Ga<sub>3</sub>PAs<sub>2</sub> (space group No. 15); GFN1-xTB (tight binding) (remark: doubtful); total energy minus that of the C2/m configuration in which 56% of pairs are unlike: -0.614 meV/atom